Calculations on K₂ZrTiO₆ (P2/m) (SL with (m, n) = (2, 2)) with rMS-RPBEl (remark: doubtful: it includes the strain energy of another functional's geometry) yield an enthalpy of formation of -2.24 eV atom⁻¹.
Calculations on Fe₃CoPd₂ (P2/m) with PET-OMat-S (machine-learned potential) yield an enthalpy of formation of -0.03 eV atom⁻¹.
With HSE06, we obtain for Zr₂Ti₂Ag (Cmmm) (SL with (m, n) = (1, 1)) an enthalpy of formation of 0.05 eV atom⁻¹.
Calculations on post-perovskite magnesium metagermanate (Cmcm) with PBEsol yield an enthalpy of formation of -2.12 eV atom⁻¹. As measured, MgGeO3 (phase not stated) has a formation enthalpy of -1208.3 kJ/mol, or -2.5046 eV/atom (298 K).
With r2SCAN, we obtain for Sc2TeSe (R3m) an enthalpy of formation of -1.58 eV atom⁻¹.
Calculations on Fe₆RuIr (P-6m2) (SL with (m, n) = (1, 1)) with r2SCAN (remark: doubtful: a missing or small moment may come from starting with too little spin, or none) yield an enthalpy of formation of 0.47 eV atom⁻¹.
Calculations on W₂RhAg (P4/mmm) with PBEsol yield an enthalpy of formation of 0.34 eV atom⁻¹.
With r2SCAN, we obtain for MnZnMo₂O₈ (P-1) (SL with (m, n) = (2, 2)) an enthalpy of formation of -2.12 eV atom⁻¹.
With r2SCAN, we obtain for ZrCrV₄C₂ (Amm2) (SL with (m, n) = (1, 1)) an enthalpy of formation of -0.23 eV atom⁻¹.
With rVV10, we obtain for NbTe₂ (niobium(IV) telluride) (P-6m2) an enthalpy of formation of -0.37 eV atom⁻¹.
Calculations on Hf₂Nb₂C₂SeS (P3m1) (SL with (m, n) = (2, 2)) with r2SCAN yield an enthalpy of formation of -1.18 eV atom⁻¹.
Calculations on CaHfSb₂ (R-3m) with HSE06 (remark: doubtful: it includes the strain energy of another functional's geometry) yield an enthalpy of formation of -0.86 eV atom⁻¹.
With AM05, we obtain for CaAu₃Ga (I4mm) (remark: doubtful: it includes the strain energy of another functional's geometry) an enthalpy of formation of -0.44 eV atom⁻¹.
With HSE06, we obtain for YbNi₂As₂ (I4/mmm) (remark: doubtful: it includes the strain energy of another functional's geometry) an enthalpy of formation of -0.75 eV atom⁻¹.
Calculations on NbS2H (R3m) with rVV10 yield an enthalpy of formation of -0.94 eV atom⁻¹.
With GAM, we obtain for FeNi₂W (P4/mmm) an enthalpy of formation of 0.22 eV atom⁻¹.
Calculations on Hf₄PdCu (Cmmm) with MS-PBEl (remark: doubtful: it includes the strain energy of another functional's geometry) yield an enthalpy of formation of -0.36 eV atom⁻¹.
Calculations on LaPdAlGa (Amm2) (1 + 1 superlattice) with r2SCAN-L (remark: doubtful: it includes the strain energy of another functional's geometry) yield an enthalpy of formation of -0.78 eV atom⁻¹.
With r2SCAN, we obtain for PtSn4-type IrSn₄ an enthalpy of formation of -0.16 eV atom⁻¹.
With LDA, we obtain for HfTiWAl₂Ga (P2/m) (SL with (m, n) = (2, 2)) (remark: doubtful: it includes the strain energy of another functional's geometry) an enthalpy of formation of -0.29 eV atom⁻¹.
With r2SCAN, we obtain for MnP-type palladium monogermanide (Pnma) an enthalpy of formation of -0.42 eV atom⁻¹.
Calculations on ZrNiGe (Pnma) with optB88-vdW (remark: doubtful: it includes the strain energy of another functional's geometry) yield an enthalpy of formation of -0.78 eV atom⁻¹.
Calculations on chalcopyrite ZnSiAs2 (I-42d) with LDA (remark: doubtful: it includes the strain energy of another functional's geometry) yield an enthalpy of formation of -0.17 eV atom⁻¹. Experiment gives it a formation enthalpy of -92.9 kJ/mol.
Calculations on MoFe₃Co (Cm) with r2SCAN (remark: doubtful) yield an enthalpy of formation of 0.05 eV atom⁻¹.
With MACE-MPA-0 (machine-learned potential), we obtain for KAlO2 (P63/mmc) an enthalpy of formation of -2.46 eV atom⁻¹. Experimentally, KAlO2 (Pbca) has a formation enthalpy of -1141 kJ/mol, or -2.956 eV/atom (298 K).
With RPA@r2SCAN, we obtain for Sc2InAlN4 (Pm) an enthalpy of formation of -1.24 eV atom⁻¹.
Calculations on MoNi3Cu4 (P-4m2) with AM05 (remark: doubtful: it includes the strain energy of another functional's geometry) yield an enthalpy of formation of 0.15 eV atom⁻¹.
With PET-OMat-S (machine-learned potential), we obtain for Hf₂ZrScNb₄ (Cmm2) (SL with (m, n) = (1, 1)) an enthalpy of formation of 0.10 eV atom⁻¹.
With LDA, we obtain for ZrSnS₂TeSe (Pm) (SL with (m, n) = (2, 2)) (remark: doubtful: it includes the strain energy of another functional's geometry) an enthalpy of formation of -0.84 eV atom⁻¹.
With r2SCAN+D3(BJ), we obtain for BaAlSnH (P3m1) (remark: doubtful: it includes the strain energy of another functional's geometry) an enthalpy of formation of -0.62 eV atom⁻¹.
With SevenNet-l3i5 (machine-learned potential), we obtain for W₂CoNi (I4/mmm) an enthalpy of formation of 0.06 eV atom⁻¹.
Calculations on chalcopyrite zinc germanium diarsenide with PET-OMAD-S (machine-learned potential) yield an enthalpy of formation of -0.13 eV atom⁻¹. When ZnGeAs2 (I-42d) is measured, the formation enthalpy is -73.2 kJ/mol.